The phosphorus–vacancy complex (P_Si–Va_C) in zinc-blende SiC (3C polytype, charge 0, spin 1/2, about Cs symmetry, nucleus: Si with 4 C at 1.87 to 1.89 Å, 3.03 Å from the atom with the most spin) was studied in DD-PBE0 on HSE06 geometries (remark: the isotropic part lacks core polarization), where its isotropic hyperfine interaction with the ²⁹Si nucleus equals -18.0 MHz and its ²⁹Si anisotropic hyperfine parameter b (with A∥ = a + 2b) equals -2.69 MHz.

Within DD-PBE0 on HSE06 geometries, the gold–lithium complex (Au_Si–Li_i) in c-Si (charge -1, spin 1/2, about C1 symmetry, nucleus: Si with 4 Si at 2.33 to 2.36 Å, 5.92 Å from the atom with the most spin) (remark: the isotropic part lacks core polarization) is found to have an isotropic hyperfine interaction with the ²⁹Si nucleus of -19.0 MHz and a ²⁹Si anisotropic hyperfine parameter b (with A∥ = a + 2b) of -3.46 MHz.

Within PBEsol on HSE06 geometries, vanadium incorporated on the silicon sublattice in beta-Si3N4 (charge -1, spin 1, about Cs symmetry, nucleus: Si with 4 N at 1.68 to 1.75 Å, 2.95 Å from the atom with the most spin) (remark: the isotropic part lacks core polarization) is found to have an isotropic hyperfine interaction with the ²⁹Si nucleus of -15.3 MHz and a ²⁹Si anisotropic hyperfine parameter b (with A∥ = a + 2b) of -0.66 MHz.